Calculated properties

Q: What does HSE06 give for potassium beryllium actinium fluoride (KBeAcF6) (space group P2_1/m)?
A: The calculated smallest valence-to-conduction band separation at the same k-point is 9.16 eV, the calculated fundamental gap including spin–orbit effects is 9.03 eV and the calculated smallest direct gap including spin–orbit coupling (SOC) is 9.03 eV.

Task: estimate the r2SCAN result for MgZr3Cu4 intermetallic (space group I4/mmm).
Answer: spectral reflectance R(λ) at 450 nm 44 %, spectral reflectance R(λ) at 550 nm 46 %, spectral reflectance R(λ) at 633 nm 45 % and spectral reflectance R(λ) at 650 nm 47 %